Within DFT-r2SCAN, an O atom (bonded to 4 In; 3.58 Å from the defect) at an O vacancy (charge 0; the missing O was bonded to 1 In, 1 Ga and 1 Zn; nearest metals In at 1.8 Å, Zn at 1.9 Å, Ga at 2.3 Å, In at 2.9 Å and In at 3.5 Å) in amorphous InGaZnO4 (remark: such values missed their lab check; a learned potential made the glass) is found to have a NQCC C_Q for ¹⁷O of -2.47 MHz and an EFG asymmetry parameter η of 0.77.
Within BEEF-vdW on rescaled rev-vdW-DF2 geometries, Si in place of one Ru atom 3.9 Å below the stepped Ru(10-15) surface (remark: the same calculation in rev-vdW-DF2 missed its lab check on pure metals) is found to have a substitution energy E_sub (Si on the Ru site, elemental solid reference states) of -0.46 eV.
SOCl2/α-cristobalite SiO2(101), surface groups: 2.4 OSiMe3 nm⁻² + 2.4 OH nm⁻² (coverage 0.61 per nm², reacted: CH3SOCl2 (with CH3 from the surface, on Si)) was studied in rev-vdW-DF2//r2SCAN+rVV10 (remark: not checked against measurements; one of several forms of this termination; other products may be lower), where its adsorption energy with surface reaction, referenced to the gas-phase molecule (exothermic negative) equals -0.68 eV.
A surface Hf atom (bonded to 6 O, and to Br of the adsorbate; 1.1 Å below the adsorbate-free surface's top heavy atom) beside intact adsorbed HBr on pristine (-111) facet of m-HfO2 (adsorbate coverage of 0.76 per nm²) was studied in PBEsol ΔSCF on r2SCAN+rVV10 geometries (remark: its lab check passed, but had no case like this; its calibration, in a metal, may not carry over; at best metastable, as a reacted form is lower; less sure for a transition metal in a compound), where its Hf 4f7/2 core-level binding energy (CLBE, from the surface's pre-adsorption vacuum level, aligned to one measured peak) equals 21.50 eV.
Within DFT-r2SCAN, interstitial S in α-Al2O3 [R-3c] (in the lowest form on its migration path) (remark: a rival form or path lies close; not checked against measurements) is found to have a minimum principal component of the elastic dipole tensor, charge state -2, Fermi level at the valence band maximum (positive for expansion) of 22.4 eV, a median eigenvalue of P_ij for q = -2 and E_F = E_v (positive = lattice expansion) of 44.4 eV and a highest principal component of the elastic dipole tensor, P_max (charge state -2, Fermi level at the valence band maximum, positive for expansion of the host) of 56.8 eV.
Within transition-state theory on rev-vdW-DF2//r2SCAN+rVV10, the etch step *MoCl4 + *Cl → MoCl5(g) (the Mo is an adatom, and takes Cl from the terrace) on Mo(110) with 5.4×10¹⁴ Cl/cm² on its terrace (1.12 nm² slab cell) (remark: not checked against measurements; the products lie above the transition state) is found to have a log10 of the rate constant for crossing the barrier (in s⁻¹) at 25 °C of -0.2, a log10 of the rate constant for crossing the barrier (in s⁻¹) at 250 °C of 5.4 and a log10 of the rate constant for crossing the barrier (in s⁻¹) at 600 °C of 8.4.
an adlayer of atomic Ru on Ru/Si-terminated CsCl-type RuSi(110) (slab cell with a surface area of 0.97 nm²) was studied in RPBE//rev-vdW-DF2 (remark: not checked against measurements; lies above a mixture of thinner and denser layers in rev-vdW-DF2), where its average formation energy per adsorbate at a coverage of 4.1 nm⁻², relative to bulk Ru equals 1.41 eV and its average formation energy per adsorbate at a coverage of 6.2 nm⁻², relative to bulk Ru equals 1.22 eV.
Within optB88-vdW//r2SCAN+rVV10, tetrakis(dimethylamido)hafnium adsorbed on a full inhibitor layer of butylphosphonic acid (bound by BuPO3H2 + H* → PC4H10O3* + H2; 5.1 per nm²) on Si(100)-(2×1), with one H on each dimer atom (1.18 nm² cell) (remark: not checked against measurements) is found to have a molecular E_ads, negative for exothermic adsorption of -0.98 eV.